DFT results

Crystal; Space group; System; Method; Remark; Result
GaN with 16.7% cation-site B doping in the layered-hexagonal (h-BN-type) phase, layers held planar; -; epitaxially strained to the (0001) plane of the wurtzite phase at +3% biaxial strain, single Ga40B8N48 SQS; GGA-PBEsol; not checked against measurements; "cell length a 3.166 Å; unit-cell dimension along the c axis 5.036 Å"
scission of surface-bound CH3CO into surface-bound CH3 and CO on Ir(111); -; -; RPBE//rev-vdW-DF2; not checked against measurements; surface reaction energy ΔE, each adsorbate in its own cell -0.62 eV
Ru(0001) (clean surface); -; "MoCl5 adsorbed on a full inhibitor layer of bis(dimethylamino)dimethylsilane (bound by SiMe2(NMe2)2 → SiC6H17N2* + ½ H2; 1.9 per nm²), less one molecule per cell,, 10 Pa gas pressure, 1.57 nm² cell"; transition-state theory on rev-vdW-DF2//r2SCAN+rVV10; "not checked against measurements; with estimated vibrations"; log10(θ) at adsorption-desorption equilibrium for the intact molecule, 400 °C, reactions ignored 0.0
gas-phase reaction Pb(NMe2)2 → PbH(NMe2) + MeN=CH2; -; -; transition-state theory on CCSD(T)//PBE0-D3(BJ); not checked against measurements; "base-10 logarithm of the high-pressure limiting rate constant (in s⁻¹) at 200 °C -0.8; base-10 logarithm of the high-pressure limiting rate constant (in s⁻¹) at 300 °C 1.7; base-10 logarithm of the high-pressure limiting rate constant (in s⁻¹) at 400 °C 3.5"
one absorbed water molecule (undissociated or split into a hydroxyl pair) in an amorphous oxide with cation ratio In:Ga:Zn = 5:1:6; -; at a site beside a void where it rests at charge 0 as two hydroxyls, with O bonded to Zn at 1.99 Å, In at 2.30 Å, In at 2.47 Å, and O bonded to Zn at 2.01 Å, Zn at 2.03 Å, In at 2.16 Å, Fermi level at the conduction band minimum, against water vapour; r²SCAN; "a learned potential made the glass; not checked against measurements, and a related check on crystals missed; without dispersion; one site in one model"; E_form, charge state 0 -1.20 eV
thermal ALD of CoSi2 on Si-terminated CoSi2(111) from Co(EtCp)2, then SiH2I2; -; doses: 10 Pa for 2 s then 100 Pa for 10 s, with 5 s purges; a mean-field microkinetic model on RPBE//rev-vdW-DF2 (worse than guessing on published processes); "this model missed its lab check; growth from the precursor alone may be false; the model has no sink for the precursor's carbon, so any that stays limits growth; no growth of CoSi2; that may be false, as this functional puts deposition too far uphill"; "net growth per cycle of cobalt at a deposition temperature of 400 °C 0.00 atoms/nm²; net growth per cycle of silicon at a deposition temperature of 400 °C 0.00 atoms/nm²"
isolated system of two neutral rubidium atoms; -; lowest-energy electronic solution found, vs. two non-interacting atoms; scalar-relativistic Hartree-Fock; not checked against measurements; interatomic potential energy U(r) at r = 3.5 Å 0.424 eV
quartz (silicon dioxide); P3_221, trigonal; C–vacancy complex (C_{Si}–V_{Si}), charge 0, C1 symmetry, local vibrational mode: the 5th highest of 5, in a phonon gap; r²SCAN; "its lab check passed, but had no case like this; may depend on the cell's size and k-points; may lie within the host's longitudinal optical band"; isotopic shift in harmonic frequency when the defect's ¹⁶O is replaced by ¹⁸O -2.6 cm^-1
surface-bound atomic phosphorus on tungsten (110); -; 1.8 phosphorus atoms per square nanometre, energetically most favourable site; rev-vdW-DF2; -; "maximum relaxation distance of any host atom 0.09 Å; E_strain(host) 0.15 eV"
GeLiRh2; Fm-3m, cubic; r2SCAN-optimized geometry; r²SCAN; -; average Fermi velocity 8.94 ×10⁵ m/s
amorphous multicomponent oxide with In, Ga and Zn cations in a mole ratio of 1:1:2; -; "Zn atom (neighbours O at 1.97, 1.98, 2.01 and 2.02 Å; nearest metal Zn at 2.89 Å; 5.1 Å from the defect) at an O vacancy holding one H (charge 0; as H on metal; the missing O was bonded to 2 Ga and 1 Zn; nearest metals Ga at 1.9 Å, Zn at 2.5 Å, Ga at 2.7 Å, Zn at 3.1 Å and Zn at 3.2 Å)"; LAK on r2SCAN geometries; "not checked against measurements; a learned potential made the glass; the isotropic part lacks core polarization; this form is never the stable one in HSE06"; "contact hyperfine coupling to the Zn-67 nucleus 18.5 MHz; ⁶⁷Zn hyperfine principal value (smallest in magnitude) 17.4 MHz; intermediate-magnitude ⁶⁷Zn A-tensor principal component 17.7 MHz; largest-magnitude principal component of the zinc-67 hyperfine interaction 20.5 MHz"
Cu self-diffusion along the Σ17 (410)[001] symmetric tilt grain boundary in fcc Cu; -; -; r²SCAN; this method missed its lab check; "diffusion barrier of the Cu vacancy along [001] 0.38 eV; diffusion barrier of the Cu vacancy along [1-40] 0.66 eV; copper self-interstitial migration barrier, [001] direction 0.16 eV"